DFT results

Na2Sn2Ge2O7 [#147] was studied in r2SCAN, where its electron mass (in the ab plane) equals 0.44 m_e and its electron mass (along c) equals 0.96 m_e.

TiRh4Ga3 [P4/mmm] was studied in r2SCAN, where its electrons per atom (filled shells, Ti 3d) equals 2.7, its band centre from the Fermi level (filled shells, Ti 3d) equals -3.26 eV, its electrons per atom (filled shells, Rh 4d) equals 8.4, its band centre from the Fermi level (filled shells, Rh 4d) equals -3.38 eV, its electrons per atom (filled shells, Ga 4s) equals 1.0 and its band centre from the Fermi level (filled shells, Ga 4s) equals -8.21 eV.